Calculated properties

Within r2SCAN+rVV10, AuCsS₃ (space group C2/c) is found to have a 5p orbital population per Cs atom (occupied states) of 6.0, an occupied Cs 5p band center relative to the valence band maximum of -7.96 eV, a 5d orbital population per Au atom (occupied states) of 9.6, an occupied Au 5d band center relative to the valence band maximum of -3.10 eV, a 3p orbital population per S atom (occupied states) of 4.4 and an occupied S 3p band center relative to the valence band maximum of -3.08 eV.